Relaxed structures from a DFT study of CCH2CC(O)O adsorbed on Ir(100)

They can include metastable forms and reference structures, such as a clean host or a free molecule. Learned potentials proposed many of the starting structures, and made any amorphous part.

A slab (C4H2Ir80O2), relaxed in rev-vdW-DF2 with the first 48 atoms held:
88
Lattice="10.9144 0 0 0 10.9144 0 0 0 25" pbc="T T F"
Ir 0 0 6
Ir 2.729 0 6
Ir 5.457 0 6
Ir 8.186 0 6
Ir 0 2.729 6
Ir 2.729 2.729 6
Ir 5.457 2.729 6
Ir 8.186 2.729 6
Ir 0 5.457 6
Ir 2.729 5.457 6
Ir 5.457 5.457 6
Ir 8.186 5.457 6
Ir 0 8.186 6
Ir 2.729 8.186 6
Ir 5.457 8.186 6
Ir 8.186 8.186 6
Ir 1.364 1.364 7.929
Ir 4.093 1.364 7.929
Ir 6.822 1.364 7.929
Ir 9.55 1.364 7.929
Ir 1.364 4.093 7.929
Ir 4.093 4.093 7.929
Ir 6.822 4.093 7.929
Ir 9.55 4.093 7.929
Ir 1.364 6.822 7.929
Ir 4.093 6.822 7.929
Ir 6.822 6.822 7.929
Ir 9.55 6.822 7.929
Ir 1.364 9.55 7.929
Ir 4.093 9.55 7.929
Ir 6.822 9.55 7.929
Ir 9.55 9.55 7.929
Ir 0 0 9.859
Ir 2.729 0 9.859
Ir 5.457 0 9.859
Ir 8.186 0 9.859
Ir 0 2.729 9.859
Ir 2.729 2.729 9.859
Ir 5.457 2.729 9.859
Ir 8.186 2.729 9.859
Ir 0 5.457 9.859
Ir 2.729 5.457 9.859
Ir 5.457 5.457 9.859
Ir 8.186 5.457 9.859
Ir 0 8.186 9.859
Ir 2.729 8.186 9.859
Ir 5.457 8.186 9.859
Ir 8.186 8.186 9.859
Ir 1.376 1.358 11.83
Ir 4.093 1.378 11.828
Ir 6.81 1.358 11.83
Ir 9.55 1.368 11.806
Ir 1.351 4.085 11.798
Ir 4.093 4.091 11.814
Ir 6.835 4.085 11.798
Ir 9.55 4.099 11.818
Ir 1.369 6.815 11.83
Ir 4.093 6.822 11.815
Ir 6.817 6.815 11.83
Ir 9.55 6.818 11.833
Ir 9.55 9.543 11.812
Ir 1.367 9.561 11.816
Ir 4.093 9.567 11.808
Ir 6.819 9.561 11.816
Ir 8.206 0.002 13.634
Ir 10.894 0.002 13.634
Ir 2.717 2.742 13.634
Ir 5.469 2.742 13.634
Ir 8.189 2.73 13.637
Ir 10.911 2.73 13.637
Ir 0.013 5.449 13.64
Ir 8.172 5.449 13.641
Ir 0.001 8.187 13.638
Ir 8.185 8.187 13.638
Ir 2.657 0.01 13.697
Ir 5.529 0.01 13.696
Ir 2.71 8.216 13.677
Ir 5.476 8.216 13.677
Ir 2.719 5.459 13.759
Ir 5.466 5.46 13.76
C 4.092 5.96 15.024
C 4.091 8.288 15.243
O 4.093 10.748 15.247
C 4.092 9.56 16.02
C 4.088 7.003 16.092
H 3.189 6.954 16.73
H 4.983 6.953 16.737
O 4.091 9.648 17.219

A slab (C4H2Ir80O2), relaxed in rev-vdW-DF2 with the first 48 atoms held:
88
Lattice="10.9144 0 0 0 10.9144 0 0 0 25" pbc="T T F"
Ir 0 0 6
Ir 2.729 0 6
Ir 5.457 0 6
Ir 8.186 0 6
Ir 0 2.729 6
Ir 2.729 2.729 6
Ir 5.457 2.729 6
Ir 8.186 2.729 6
Ir 0 5.457 6
Ir 2.729 5.457 6
Ir 5.457 5.457 6
Ir 8.186 5.457 6
Ir 0 8.186 6
Ir 2.729 8.186 6
Ir 5.457 8.186 6
Ir 8.186 8.186 6
Ir 1.364 1.364 7.929
Ir 4.093 1.364 7.929
Ir 6.822 1.364 7.929
Ir 9.55 1.364 7.929
Ir 1.364 4.093 7.929
Ir 4.093 4.093 7.929
Ir 6.822 4.093 7.929
Ir 9.55 4.093 7.929
Ir 1.364 6.822 7.929
Ir 4.093 6.822 7.929
Ir 6.822 6.822 7.929
Ir 9.55 6.822 7.929
Ir 1.364 9.55 7.929
Ir 4.093 9.55 7.929
Ir 6.822 9.55 7.929
Ir 9.55 9.55 7.929
Ir 0 0 9.859
Ir 2.729 0 9.859
Ir 5.457 0 9.859
Ir 8.186 0 9.859
Ir 0 2.729 9.859
Ir 2.729 2.729 9.859
Ir 5.457 2.729 9.859
Ir 8.186 2.729 9.859
Ir 0 5.457 9.859
Ir 2.729 5.457 9.859
Ir 5.457 5.457 9.859
Ir 8.186 5.457 9.859
Ir 0 8.186 9.859
Ir 2.729 8.186 9.859
Ir 5.457 8.186 9.859
Ir 8.186 8.186 9.859
Ir 1.355 1.364 11.823
Ir 4.084 1.364 11.806
Ir 6.831 1.364 11.8
Ir 9.558 1.364 11.817
Ir 1.345 4.09 11.821
Ir 4.108 4.09 11.813
Ir 6.817 4.108 11.833
Ir 9.545 4.083 11.806
Ir 1.361 6.822 11.799
Ir 4.119 6.822 11.804
Ir 9.543 6.822 11.817
Ir 6.817 9.535 11.833
Ir 1.345 9.553 11.821
Ir 4.108 9.553 11.813
Ir 9.545 9.56 11.806
Ir 6.806 6.822 11.869
Ir 2.729 -0.001 13.632
Ir 5.458 0.032 13.629
Ir 8.189 0.005 13.638
Ir 2.729 2.729 13.632
Ir 5.458 2.697 13.629
Ir 8.189 2.723 13.638
Ir 10.909 2.738 13.642
Ir 2.754 5.439 13.635
Ir 8.214 5.447 13.645
Ir 2.753 8.204 13.635
Ir 8.214 8.196 13.645
Ir 10.909 10.905 13.642
Ir 5.486 5.371 13.73
Ir 5.486 8.272 13.73
Ir 0.022 5.454 13.77
Ir 0.022 8.189 13.77
C 0.627 6.822 15.012
C 2.967 6.822 15.172
C 4.425 6.822 15.63
O 5.05 5.698 15.777
O 5.051 7.945 15.776
C 1.719 6.821 16.067
H 1.67 5.92 16.705
H 1.669 7.72 16.707
